tetragonal PdTa(100) slab in P4/nmm, 6.6 Å thick film | MS1 | WF: 3.96 eV
tetragonal Cr$_5$Ir in P4/mmm | PBEsol | lowest zone-centre optic mode frequency (negative when imaginary): 107.6 cm-1